Crystal; Symmetry; System; Functional; Remark; Result
4H-CSi; -; O incorporated on the C sublattice next to O incorporated on the C sublattice (O_C–O_C), 4H polytype, charge -1, spin 1/2, on the hexagonal site of C and the hexagonal site of C, about C1 symmetry, nucleus: Si with 1 O at 1.86 Å and 3 C at 1.92 to 1.94 Å, with the most spin; r2SCAN on HSE06 geometries; -; net spin within the atom's Voronoi cell 0.238 electrons
β-N4Si3; No. 176; interstitial Ta atom (Ta_i), charge -2, spin 1/2, about C1 symmetry, nucleus: Si with 4 N at 1.78 to 1.83 Å, 2.58 Å from the atom with the most spin; HSE06 hybrid DFT; a lower, rearranged state exists; "net spin within the atom's Voronoi cell 0.001 electrons; N_s↑ − N_s↓ in the atom's PAW sphere -0.002 electrons; d-projected spin magnetization within the atom's PAW sphere 0.001 electrons"
diamond cubic Si; Fd-3m; Ni on Si's site, charge -1, spin 1/2, about Cs symmetry, nucleus: Si with 4 Si at 2.35 to 2.36 Å, 3.85 Å from the atom with the most spin, mean of 2 alike; DD-PBE0 on HSE06 geometries; "not the lowest state that a search found; the ground state is unsure"; net spin within the atom's Voronoi cell 0.038 electrons
HfSiO4; I41/amd; Al on Si's site, charge 0, spin 1/2, about Cs symmetry, nucleus: Hf with 8 O at 2.05 to 2.29 Å, 2.2 Å from the atom with the most spin; HSE06 hybrid DFT; a lower, rearranged state exists; "net spin within the atom's Voronoi cell -0.009 electrons; net p-electron spin within the atom's projector augmented-wave sphere -0.001 electrons; d-projected spin magnetization within the atom's PAW sphere -0.009 electrons"
monoclinic HfO2; -; Ni incorporated on the Hf sublattice (Ni_Hf), charge -2, spin 1, about C1 symmetry, nucleus: Ni with 4 O at 1.97 to 2.20 Å, part of the defect and with the most spin; DD-PBE0 on HSE06 geometries; -; net spin within the atom's Voronoi cell 1.752 electrons
sinoite (N2OSi2); -; O-on-N antisite next to an interstitial H atom (O_N–H_i), charge -1, spin 1/2, about C1 symmetry, nucleus: Si with 1 O at 1.76 Å, 3 N at 1.77 to 1.82 Å and 1 Si at 2.48 Å, with the most spin; PBEsol on HSE06 geometries; this charge is never the stable one; net spin within the atom's Voronoi cell 0.288 electrons
α-quartz O2Si; No. 154; C incorporated on the O sublattice next to an interstitial Cu atom (C_O–Cu_i), charge +1, spin 1, about C1 symmetry, nucleus: Si with 3 O at 1.60 to 1.68 Å and 1 C at 1.79 Å, 1.79 Å from the atom with the most spin; PBEsol on HSE06 geometries; the ground state is unsure; net spin within the atom's Voronoi cell 0.033 electrons
InGaZnO4; P2/m; Mn on Ga's site, Ga and Zn ordered in rows, charge +1, spin 3/2, about Cs symmetry, nucleus: Mn with 5 O at 1.78 to 2.02 Å, part of the defect and with the most spin; HSE06 hybrid DFT; -; "net spin within the atom's Voronoi cell 2.933 electrons; N_s↑ − N_s↓ in the atom's PAW sphere 0.016 electrons; net p-electron spin within the atom's projector augmented-wave sphere 0.026 electrons; d-projected spin magnetization within the atom's PAW sphere 2.878 electrons"
monoclinic hafnium zirconium oxide HfZrO4; No. 7; C incorporated on the O sublattice (C_O), polar orthorhombic phase, Hf and Zr in alternate (001) planes, charge -1, spin 1/2, on the O site with 2 Hf and 2 Zr at a mean 2.19 Å, about C1 symmetry, nucleus: C with 2 Hf at 2.14 to 2.23 Å and 2 Zr at 2.19 to 2.21 Å, part of the defect and with the most spin; r2SCAN on HSE06 geometries; this charge is never the stable one; net spin within the atom's Voronoi cell 0.657 electrons
gallium arsenide GaAs; -; O incorporated on the As sublattice (O_As), charge 0, spin 1/2, about C3v symmetry, nucleus: Ga with 4 As at 2.45 to 2.46 Å, 4.05 Å from the atom with the most spin, mean of 3 alike; PBEsol on HSE06 geometries; this charge is never the stable one; net spin within the atom's Voronoi cell 0.022 electrons
monoclinic O2Zr; -; interstitial H atom next to an interstitial H atom (H_i–H_i), charge +1, spin 1/2, about C1 symmetry, nucleus: Zr with 7 O at 2.07 to 2.27 Å, 3.25 Å from the atom with the most spin; HSE06 hybrid DFT; this charge is never the stable one; "net spin within the atom's Voronoi cell 0.146 electrons; N_s↑ − N_s↓ in the atom's PAW sphere 0.010 electrons; net p-electron spin within the atom's projector augmented-wave sphere 0.001 electrons; d-projected spin magnetization within the atom's PAW sphere 0.102 electrons; atomic f spin population ρ_f (PAW sphere) 0.001 electrons"
A-type La2O3; -; C incorporated on the La sublattice (C_La), charge +3, spin 1, about C1 symmetry, nucleus: La with 7 O at 2.29 to 2.71 Å, 6.38 Å from the atom with the most spin; DD-PBE0 on HSE06 geometries; "a lower, rearranged state exists; not fully relaxed"; net spin within the atom's Voronoi cell 0.016 electrons
zinc-blende GeSi; No. 216; Si vacancy (V_Si), an ordered alloy, charge -1, spin 3/2, about Td symmetry, nucleus: Ge with 3 Si at 2.42 Å, with the most spin, mean of 4 alike; DD-PBE0 on HSE06 geometries; -; net spin within the atom's Voronoi cell 0.322 electrons
rutile O2Sn; -; Mg incorporated on the Sn sublattice (Mg_Sn), charge 0, spin 1, about C2v symmetry, nucleus: Sn with 6 O at 2.01 to 2.15 Å, 2.15 Å from the atom with the most spin, mean of 2 alike; DD-PBE0 on HSE06 geometries; -; net spin within the atom's Voronoi cell -0.006 electrons